* Cd₂MgSe₃ [C2, No. 5]: r²SCAN (remark: doubtful: a label or description may not fit the structure that was computed) CdSe–MgSe mixing energy (P3121 endmembers as reference) 35.55 meV per atom
* CdMg₅Se₆ [C2/m, No. 12]: GGA-PBEsol (remark: doubtful: a label or description may not fit the structure that was computed) CdSe–MgSe mixing energy (P3121 endmembers as reference) 10.93 meV per atom